DFT results

Calculations on NiCo2Fe5 (#139) with r2SCAN yield an electronic density of states near the Fermi level (within about 0.4 eV) of 0.582 states/eV per atom, a spin polarisation near the Fermi level of -51.71 % and a largest on-site spin moment of 3.040 Bohr magnetons.
Calculations on Ce6Ge3Br4Cl2 (#12) with r2SCAN+D3(BJ) yield a net magnetic moment μ of 0.40 μB per atom.
Calculations on PtFe2CrZr8 (#21) with MACE-MPA-0 (machine-learned potential) yield a maximum zone-centre vibrational frequency of the computational cell of 192.5 1/cm and a ΔE_mix vs. C222 Zr8Fe3Pt and C222 Zr8Cr3Pt of 9.904 meV/atom.
With PBEsol, we obtain for the (100) surface of InAl2Sb3 (C2) (6.7 Å film) a surface energy γ of 0.57 J/m2.
With r2SCAN, we obtain for Ba_La in Pt2LaB (#153) (site fraction 1/9) an electronic density of states near the Fermi level (within about 0.4 eV) of 0.289 states/eV per atom.
Calculations on V substituting for Ta in a sheet of TaTe2 (1 in 12) with r2SCAN (remark: doubtful: the cells may be in different spin or electronic states, so their differences needn't come from the stated change) yield an energy of substitution of -0.67 eV.
Calculations on a (101)-oriented ScYAs surface (#129) (slab thickness = 3.6 Å) with HSE06 (remark: doubtful: it includes the strain energy of another functional's geometry) yield a surface energy γ of 1.14 J/m2.
Calculations on Ga2GeSe (#122) with vdW-DF3-opt1 yield a formation energy from the elements of -0.29 eV/atom.
Calculations on a neutral Se vacancy (site 7 of 8) in a sheet of Mo5Se8Te2 (30-atom cell) with r2SCAN+rVV10 yield an electron affinity χ of 4.48 eV.
With PET-OMat-S (machine-learned potential), we obtain for neutral V_C in AlZr5C2 (#187) (32-atom supercell, referenced to the pure elements) a formation enthalpy of 2.49 eV.
Calculations on Co2NbScSb2 (#31) with PBEsol yield a Voigt–Reuss–Hill shear modulus of 83.79 GPa, a Hill-averaged Young's modulus of 211.1 GPa, a Poisson's ratio ν_H in the Hill approximation of 0.260, a polycrystalline longitudinal sound velocity of 5.712 km/s and a polycrystalline shear wave velocity of 3.253 km/s.
With r2SCAN, we obtain for the (10-10) surface of CoIn8 (P-62m) (13.5 Å film) a vacuum work function of 4.09 eV.
With r2SCAN, we obtain for neutral V_Pt in PtLaAs (#194) (periodic cell with 24 atoms) an electronic density of states near the Fermi level (within about 0.4 eV) of 0.314 states/eV per atom.
Calculations on Te_Ti in ordered inverse spinel TiMg2O4 (site fraction 1/4) with HSE06 (remark: doubtful: two programs disagree under PBEsol) yield an energy of substitution of 8.31 eV.
With PET-OMat-S (machine-learned potential), we obtain for a (010)-oriented NiB surface (#62) (slab thickness = 8.9 Å) a surface energy γ of 2.46 J/m2.
With r2SCAN+D3(BJ)-ATM, we obtain for Ga2InB2P5 (#160) a mean atomic volume of 17.6 Å^3/atom.
With r2SCAN, we obtain for Pd_Cu in chalcopyrite-type CuPN2 (site fraction 1/16) a total magnetization of the cell of 1 Bohr magnetons and a largest on-site spin moment of 0.580 Bohr magnetons.
Calculations on a (101)-oriented NiHf4Si surface (#124) (slab thickness = 4.0 Å) with PBEsol yield a surface energy γ of 2.13 J/m2.
Calculations on CoFe (P-3m1) with WC yield an electronic density of states near the Fermi level (within about 0.4 eV) of 0.926 states/eV per atom, a spin polarisation near the Fermi level of -59.74 % and a largest on-site spin moment of 2.634 Bohr magnetons. Experiment gives CoFe (Pm-3m) an ordered moment of 2.8 μB (for Fe, ordered alloy, approximate, neutron diffraction and magnetization).
With r2SCAN, we obtain for a neutral Pt-on-Mo antisite in MoPt7 (I4/mmm) (40-atom cell, Pt-rich) a formation enthalpy of -0.77 eV.
With r2SCAN, we obtain for BiSn3Pd4Ba2 (#115) an electronic density of states near the Fermi level (within about 0.4 eV) of 0.488 states/eV per atom.
With r2SCAN, we obtain for ordered PbSe0.375Te0.625 (#10) a mean atomic volume of 32.8 Å^3/atom.
With PET-MAD-S 1.6 (machine-learned potential), we obtain for Cu7Si (#71) a mean atomic volume of 11.5 Å^3/atom.
Calculations on a 2D sheet of Sb4S2SeTe3 (#8) (1-layer-thick film) with rVV10 yield a cleaving energy of 0.46 J/m2.
With PET-OMat-S (machine-learned potential), we obtain for Pb_Sb in SbAsTe3 (#12) (site fraction 1/6) (remark: doubtful: it includes the strain energy of another functional's geometry) an energy of substitution of -0.34 eV.
Calculations on As_O (3-fold site) in sodalite-type Al6Ca4O13 (site fraction 1/26) with DD-r2SCANH yield a calculated largest spacing between adjacent energy levels near the Fermi level of 4.447 eV, a calculated HOMO-LUMO gap of 4.447 eV, a total magnetization of the cell of 1 Bohr magnetons and a largest on-site spin moment of 0.426 Bohr magnetons.
Calculations on a (001)-oriented PtSrH4 surface (#71) (slab thickness = 7.0 Å) with vdW-DF3-opt1 yield an electron affinity χ of 4.19 eV.
With PBEsol, we obtain for a (001)-oriented GaMgAs surface (#5) (slab thickness = 15.0 Å) a vacuum work function of 3.39 eV.
Calculations on Ru3Ta5 (#123) with PBEsol yield an electronic density of states near the Fermi level (within about 0.2 eV) of 1.077 states/eV per atom.
Calculations on neutral Mn_W (site 1 of 2) in WMn3O6 (#148) (40-atom supercell, referenced to the pure elements) with PBEsol (remark: not the ground state) yield a formation enthalpy of 0.77 eV.
With BEEF-vdW, we obtain for Cd_Hg in HgAg2GeTe4 (#82) (site fraction 1/4) a calculated HOMO-LUMO gap of 0.042 eV.
Calculations on Cu2PdAg5Fe (#42) with MACE-MPA-0 (machine-learned potential) yield a B_0 of 102 GPa.